compound & symmetry & system & method & result \\
\hline
HfZrO4 & Pc & -2.4% uniaxial strain along [001] & GGA-PBEsol & longest O–neighbour distance in the first coordination sphere 2.241 Å; average lateral strain 0.657 % \\
1T-titanium diselenide & - & -1.2% biaxial strain in the (0001) plane & LDA+SOC & density of states within about 0.2 eV of the Fermi energy 0.338 states/eV per atom; mean magnitude of the group velocity on the Fermi surface 4.401 10⁵ m/s \\